Computed values

According to r2SCAN, Ba5Pd2Au (I4/mcm) has a colour CIELAB (L*) of 79, a colour CIELAB (a*) of -2, a colour CIELAB (b*) of 16 and a colour CIELAB (C*) of 16.
At the r2SCAN level, Bi₆TeO₁₂ (R3̄, no. 148) shows an energy above hull of 12 meV/atom, a cohesive energy of 3.91 eV/atom, a density of 8.79 g/cm³ and a formation energy with spin-orbit coupling of -1.127 eV/atom.
At the r2SCAN level, Mg₆PtAg₂ (P3̄m1, no. 164) shows a width of hyperbolic range of 0.00 eV and a mean interband ε2 from 800 to 2500 nm of 31.
According to r2SCAN, Ca₄RhIr (C2/c, no. 15) has a width of hyperbolic range of 0.00 eV and a mean interband ε2 from 800 to 2500 nm of 26.
At the r2SCAN level, ScRhAl (Pnma) shows a mean Bader basin volume (Sc) of 11.1 Å³, a mean Bader basin volume (Rh) of 30.4 Å³ and a mean Bader basin volume (Al) of 9.3 Å³.
At the r2SCAN level, Nb₄Cr₅MnFe₂ (Amm2, no. 38) shows a magnetisation of 0.13 T and a spin polarisation at Fermi level of -12 %.
At the r2SCAN level, Pa2H2Te3 (Immm) shows a site moments (Pa) of 0.72 μB.
At the r2SCAN level, HfMo₃Fe₈ (P3m1, no. 156) shows a resistivity times mean free path along worst axis of 21.7 ×10⁻¹⁶ Ω m² and a spin polarisation of current of -33 %.